Simulation summary

crystal	symmetry	method	result
Li3BiMnO6	C2	r²SCAN+U	E_above_hull 66 meV per atom; mass density 5.35 g/cm3; heat of formation with spin-orbit effects included -1.742 eV per atom
Na3AlP3O9N	P213	r²SCAN	E_above_hull 0.0 meV per atom; E_coh 5.23 eV per atom; mass density 2.88 g/cm3
orthorhombic Co3U2O8	Pnnm	r²SCAN+U	electron occupation of the 3d subshell per cobalt atom 7.2; cobalt 3d band centre (filled states only, valence band top at zero) -2.99 eV; electron occupation of the 6d subshell per uranium atom 1.6; uranium 6d band centre (filled states only, valence band top at zero) -4.18 eV; electron occupation of the 5f subshell per uranium atom 2.6; uranium 5f band centre (filled states only, valence band top at zero) -1.45 eV
Ti6Ni7Ga16	Fm-3m	r²SCAN	Im ε_inter at ħω = 0.5 eV 55; Im ε_inter at ħω = 0.75 eV 40; Im ε_inter at ħω = 1 eV 37; Im ε_inter at ħω = 1.25 eV 35; Im ε_inter at ħω = 1.5 eV 22; Im ε_inter at ħω = 2 eV 27